Simulation summary

Compound & Space group & System & Functional & Remark & Result \\
\hline
amorphous In-Ga-Zn-O (In:Ga:Zn = 4:1:1) & - & In atom (bonded to 5 O and 1 H; to 6 O without the defect; 2.20 Å from the defect) at an O vacancy holding one H (charge +1; as H on metal; the missing O was bonded to 2 In, 1 Ga and 1 Zn; nearest metals In at 2.1 Å, Ga at 2.1 Å, In at 2.2 Å, Zn at 2.4 Å and Zn at 3.4 Å) & LAK on r2SCAN geometries & such values missed their lab check, which had only other elements; a learned potential made the glass & ¹¹⁵In C_Q -261 MHz \\
reaction Nb(O)H2(g) + e⁻ → NbH2(g) + O⁻(g) & - & - & PBE0-D3(BJ)//ωB97X-D3(BJ) & not checked against measurements & thermochemical threshold at 0 K 6.18 eV \\
metal-ferroelectric-metal stack of (001)-oriented P4mm KNbO$_3$ and Ag(001) electrodes at zero bias & - & 16 cation planes thick, ending in NbO2 below and KO above, fcc Ag strained to fit the film, abrupt single-domain model, polarized toward the top interface & r2SCAN+rVV10 & not checked against measurements; carriers spilled into the film in r2SCAN+rVV10, so barriers and fields reflect a pinned band edge, not the interface & OOP polarization at E = 0 for the atomic configuration at the center of the film 45.7 μC/cm2 \\
2×1-reconstructed Si(001) with all other surface sites terminated by Cl & - & reaction SiH3Cl(g) → SiH2Cl* + H* (dissociative adsorption) at the two atoms of one dimer (bare Si and bare Si), simulation cell of area 2.36 nm² & r2SCAN+rVV10 & - & length of the new Si-Si bond in the product 2.36 Å; product bond length r(H–Si) for the newly formed bond 1.49 Å \\
gas-phase reaction Hf(CH3O)3Cp + SiF(OH)(OSiH3)2 → Hf(OSiF(OSiH3)2)(CH3O)2Cp + CH3OH & - & second reactant: a molecular model of a silanol beside a fluoride; surface modeled: silica & ωB97M-V//ωB97X-D3(BJ) & not checked against measurements & enthalpy change from reactants to products at 298 K -39.7 kJ mol⁻¹; molar Gibbs energy change on reaction at 100 °C and a pressure of 1 bar -17.2 kJ mol⁻¹; molar Gibbs energy change on reaction at 200 °C and a pressure of 1 bar -11.4 kJ mol⁻¹; molar Gibbs energy change on reaction at 300 °C and a pressure of 1 bar -5.7 kJ mol⁻¹; molar Gibbs energy change on reaction at 400 °C and a pressure of 1 bar 0.0 kJ mol⁻¹ \\
monoclinic HfO2 & P21/c & interstitial Fe, charge -1, spin 1/2, about C1 symmetry, nucleus: Fe with 4 O at 1.95 to 2.20 Å and 5 Hf at 2.55 to 2.74 Å, part of the defect and with the most spin & hybrid DFT (HSE06) & - & atomic spin population (Voronoi partitioning) 1.595 electrons; integrated s spin density inside the atomic PAW sphere 0.004 electrons; spin-up minus spin-down p occupation in the atom's PAW sphere -0.008 electrons; integrated d spin density inside the atomic PAW sphere 1.613 electrons \\
the reaction Al(N(CH3)2)(CH3)* → Al(CH3)* + N(CH3)2* on Mo(321) & - & - & r2SCAN+rVV10//rev-vdW-DF2 & this method puts whole depositions too far uphill & reaction energy with each species adsorbed separately -0.77 eV \\
gas-phase electron-impact dissociative ionization SeO(OH)$_2$ + e⁻ → OH⁺ + SeO(OH) + 2e⁻ & - & - & B2GP-PLYP-D3(BJ)//ωB97X-D3(BJ) & not checked against measurements & thermochemical threshold at 0 K 15.73 eV \\